Within r²SCAN+rVV10, ThCu2As2 in P-3m1, trigonal is found to have a magnetic moment of 0.00 μ_B/atom.

TlBiMoO5 in P-1, triclinic was studied in DFT (PBEsol), where its magnetic moment equals 0.00 μ_B/atom.

wurtzite-kesterite copper zinc silicon selenide was studied in r2SCAN meta-GGA, where its magnetic moment equals 0.00 μ_B/atom.

Tl2W2O7 in P-1, triclinic was studied in r²SCAN+U+rVV10, where its magnetic moment equals 0.00 μ_B/atom.

Within r²SCAN+rVV10, TlAgMg3Te5 in P1, triclinic is found to have a magnetic moment of 0.00 μ_B/atom.

GeTe3 in P-3m1, trigonal was studied in r²SCAN+rVV10, where its magnetic moment equals 0.00 μ_B/atom.

BaFe3Ga3 in P21/m was studied in DFT (PBEsol), where its magnetic moment equals 0.00 μ_B/atom.

ThNiCu2 in R-3m, rhombohedral was studied in r2SCAN meta-GGA, where its magnetic moment equals 0.00 μ_B/atom.

V8MnAl in P4/m, tetragonal was studied in r2SCAN meta-GGA, where its magnetic moment equals 0.00 μ_B/atom.

Sr3Ca3Sc2Ir2O12 in R32, rhombohedral was studied in r2SCAN meta-GGA, where its magnetic moment equals 0.00 μ_B/atom.

Ba3Nb32VO56 in Pm, monoclinic was studied in r2SCAN meta-GGA (remark: the magnetic order is undecided), where its magnetic moment equals 0.03 μ_B/atom.

Bi2Sc3Zr3N4 in Pnnm, orthorhombic was studied in r2SCAN meta-GGA, where its magnetic moment equals 0.00 μ_B/atom.